Calculations on ordered Ga$_{0.8}$Al$_{0.2}$P$_{0.2}$As$_{0.8}$ [No. 160] with PBEsol (remark: without LO-TO splitting) yield a highest Γ-point phonon frequency of 429 cm-1.
With CHGNet 0.3.0 (machine-learned potential), we obtain for AgAlSe$_{2}$ (silver aluminium diselenide) [No. 156] (-0.75% uniaxial deformation along [1-100]) (remark: without LO-TO splitting) a highest Γ-point phonon frequency of 277 cm-1.
With HSE06, we obtain for Ni2AuSi [P4/mmm] (remark: without LO-TO splitting) a highest Γ-point phonon frequency of 270 cm-1.
Calculations on SrLa$_{2}$O$_{4}$ [No. 227] with r2SCAN (remark: without LO-TO splitting) yield a highest Γ-point phonon frequency of 487 cm-1.
Calculations on ordered In$_{0.25}$Ga$_{0.75}$Se$_{0.875}$S$_{0.125}$ [No. 156] (+1% (0001) biaxial strain, out-of-plane dimension fixed) with rVV10 (remark: without LO-TO splitting) yield a highest Γ-point phonon frequency of 285 cm-1.
Calculations on MgAgZn$_{2}$ [No. 123] with PBEsol (remark: without LO-TO splitting) yield a highest Γ-point phonon frequency of 260 cm-1.
With PBEsol, we obtain for MoC (molybdenum monocarbide) [No. 63] (P = 12 GPa) (remark: without LO-TO splitting) a highest Γ-point phonon frequency of 590 cm-1.
With LDA, we obtain for Pb3SnS4 [R-3m] (remark: without LO-TO splitting) a highest Γ-point phonon frequency of 237 cm-1.
Calculations on Ti$_{6}$O [No. 162] (+1% (11-20) biaxial strain) with PBEsol (remark: without LO-TO splitting) yield a highest Γ-point phonon frequency of 514 cm-1.
With GFN1-xTB (tight binding), we obtain for B$_{2}$PAs [No. 26] (+2.4% (001) biaxial strain, out-of-plane dimension fixed) (remark: without LO-TO splitting) a highest Γ-point phonon frequency of 720 cm-1.
With SevenNet-l3i5 (machine-learned potential), we obtain for L12 FePd$_{3}$ (remark: without LO-TO splitting) a highest Γ-point phonon frequency of 214 cm-1.
Calculations on ordered Sn$_{0.375}$Si$_{0.625}$ [No. 215] with LDA (remark: without LO-TO splitting) yield a highest Γ-point phonon frequency of 435 cm-1.
Calculations on Mg$_{6}$In$_{2}$C [No. 123] with PBEsol (remark: without LO-TO splitting) yield a highest Γ-point phonon frequency of 529 cm-1.
Calculations on Sn4SSeTe2 [R3m] (on the lattice of Pb4SSeTe2) with PBEsol (remark: without LO-TO splitting) yield a highest Γ-point phonon frequency of 177 cm-1.
With r2SCAN, we obtain for Ag$_{2}$PbGeCl$_{6}$ [No. 146] (remark: without LO-TO splitting) a highest Γ-point phonon frequency of 265 cm-1.
Calculations on Cl$_{3}$F [No. 36] (P = 6 GPa) with PET-OMAD-S+D3(BJ) (machine-learned potential) (remark: without LO-TO splitting) yield a highest Γ-point phonon frequency of 464 cm-1.
Calculations on ordered NbGe$_{0.25}$Sn$_{0.75}$ [No. 215] with r2SCAN (remark: without LO-TO splitting) yield a highest Γ-point phonon frequency of 259 cm-1.
With r2SCAN, we obtain for Na$_{3}$TeF [No. 221] (-0.8% (001) biaxial strain) (remark: without LO-TO splitting) a highest Γ-point phonon frequency of 259 cm-1.
With HSE06, we obtain for Mg$_{2}$PtCu [No. 123] (remark: without LO-TO splitting) a highest Γ-point phonon frequency of 303 cm-1.
With PBEsol, we obtain for FeCo$_{2}$Sb [No. 139] (-1.5% (001) biaxial strain, out-of-plane dimension fixed) (remark: without LO-TO splitting) a highest Γ-point phonon frequency of 259 cm-1.
Calculations on Ti3Cu [Pm-3n] with LDA (remark: without LO-TO splitting) yield a highest Γ-point phonon frequency of 301 cm-1.
Calculations on HfTi$_{2}$C [No. 65] with MACE-MPA-0 (machine-learned potential) (remark: without LO-TO splitting) yield a highest Γ-point phonon frequency of 508 cm-1.
Calculations on TaNbCo3Cu [R3m] with HSE06 (remark: without LO-TO splitting) yield a highest Γ-point phonon frequency of 412 cm-1.
Calculations on Mg$_{6}$Al$_{2}$N [No. 225] with HSE06 (remark: without LO-TO splitting) yield a highest Γ-point phonon frequency of 468 cm-1.
Calculations on YAu [No. 63] with PBEsol (remark: without LO-TO splitting) yield a highest Γ-point phonon frequency of 158 cm-1.
Calculations on MgCd$_{3}$Zn$_{2}$S$_{6}$ [No. 156] with r2SCAN (remark: without LO-TO splitting) yield a highest Γ-point phonon frequency of 386 cm-1.
With SevenNet-0 (machine-learned potential), we obtain for CsCdBi [No. 129] (shear strain of +5.4% between the [100] and [001] directions) (remark: without LO-TO splitting) a highest Γ-point phonon frequency of 100 cm-1.
Calculations on CdSn$_{3}$Se$_{4}$ [No. 123] (shear strain of +3% between the [100] and [001] directions) with PBEsol (remark: without LO-TO splitting) yield a highest Γ-point phonon frequency of 147 cm-1.
With PBEsol, we obtain for AgSnF$_{6}$ [No. 2] (remark: without LO-TO splitting) a highest Γ-point phonon frequency of 580 cm-1.
With PET-OMat-S (machine-learned potential), we obtain for Sc$_{3}$PdGa$_{5}$ [No. 189] (remark: without LO-TO splitting) a highest Γ-point phonon frequency of 233 cm-1.
With r²SCAN+D3(BJ), we obtain for In$_{2}$Bi$_{2}$Se$_{5}$ [No. 164] (remark: without LO-TO splitting) a highest Γ-point phonon frequency of 173 cm-1.
With PBEsol, we obtain for Zr$_{2}$VFe$_{3}$ [No. 166] (P = 8 GPa) (remark: without LO-TO splitting) a highest Γ-point phonon frequency of 356 cm-1.